Simulation summary

* clean NiSi(010) (Pnma setting, b the shortest axis), surface Ni atom (bonded to 5 Si, and to Al of the adsorbate; 0.1 Å below the adsorbate-free surface's top heavy atom) beside intact adsorbed AlMe2Cl, coverage 0.89 per nm²: RPBE ΔSCF on r2SCAN+rVV10 geometries (remark: its lab check passed, but had no case like this; the thin slab distorts; the surface is metastable, as it has a lower form; at best metastable, as a reacted form is lower) ΔBE(Ni 2p3/2) vs. the substrate peak -0.35 eV
* uncovered (100) face of nickel, surface Ni atom (bonded to 8 Ni; level with the surface's top heavy atom; one of 16 alike): r2SCAN ΔSCF on r2SCAN+rVV10 geometries (remark: about the mean of a spin-split line) ΔBE(Ni 2p3/2) vs. the substrate peak -0.60 eV, Ni 2p3/2 XPS shift due to initial-state effects, measured from the substrate's own peak -0.56 eV, core-hole screening contribution to the Ni 2p3/2 BE shift relative to the substrate signal -0.04 eV